Simulation summary

| Formula | Symmetry | Method | Remark | Highest optical phonon frequency at Γ [1/cm] |
|---|---|---|---|---|
| zircon-type ScPO4 | I41/amd | PET-OMat, harmonic, on a structure that the potential relaxed and DFT didn't | without LO-TO splitting | 1030 |